First-principles data

When CuCd2F5 (Cmcm) is calculated with r2SCAN0, the net magnetization is 0.00 μB per atom.
When ilmenite-type ZnGeO3 (R-3) is calculated with r2SCAN+rVV10, the net magnetization is 0.00 μB per atom.
We ran DFT-HSE06 on Li₂PbGeO₄ (I-42m, tetragonal) and found that its net magnetization is 0.00 μB per atom.
We ran DFT-r2SCAN on Ca₂FeSbO₆ (P2₁/m, monoclinic) and found that its net magnetization is 0.00 μB per atom.
When LiLa₂SbO₆ (P2₁/c, monoclinic) is calculated with DFT-HSE06, the net magnetization is 0.00 μB per atom.
We ran DFT-r2SCAN on Bi₂GeO₅ (Cmc2₁, orthorhombic) and found that its net magnetization is 0.00 μB per atom.
We ran DFT-r2SCAN on Pd₆AlSe₂ (I4mm, tetragonal) and found that its net magnetization is 0.00 μB per atom.
We ran DFT-r2SCAN on SrMg₂UN₄ (I4/mmm, tetragonal) and found that its net magnetization is 0.00 μB per atom.
We ran DFT-r2SCAN on CaAl₂SiN₄ (I-42m, tetragonal) and found that its net magnetization is 0.00 μB per atom.
When ZrTa3B4 (Pmm2) is calculated with DFT-r2SCAN, the net magnetization is 0.00 μB per atom.
When gamma-titanium monohydride (P4₂/mmc, tetragonal) is calculated with DFT-r2SCAN, the net magnetization is 0.00 μB per atom.
When ordered Hf₀.₅Zr₀.₅TiP (I4mm, tetragonal) is calculated with DFT-r2SCAN, the net magnetization is 0.00 μB per atom.
When BiU2ON (I-4m2) is calculated with DFT-r2SCAN, the net magnetization is 0.80 μB per atom.
When ordered GaAs₀.₈₇₅P₀.₁₂₅ (F-43m, cubic) is calculated with DFT-r2SCAN, the net magnetization is 0.00 μB per atom.
We ran r2SCAN+rVV10 on InBi2Te (P4/mmm) and found that its net magnetization is 0.00 μB per atom.
We ran DFT-r2SCAN on rock-salt SnP (Fm-3m) and found that its net magnetization is 0.00 μB per atom.